crystal, functional, calculated smallest direct gap [eV]
melilite-type Sr2MgSi2O7, LAK, 5.556